α-cristobalite SiO2(101) with 4.9 single silanols per nm², reaction O-InMe2* + N2O → O-InMe(OMe)* + N2 (oxidant's insertion; following O-H* + InMe3 → O-InMe2* + CH4; the grafted In is bonded to one O and one OH of the surface), 1.63 nm² cell | r2SCAN+rVV10 | TS bond length of the new In-O bond: 2.19 Å | TS bond length of the new C-O bond: 2.28 Å | saddle-point distance R(In···C) of the bond broken in the reaction: 2.33 Å | saddle-point distance R(O···N) of the bond broken in the reaction: 1.56 Å | lower limit of the transition-state imaginary vibrational frequency: 715 cm⁻¹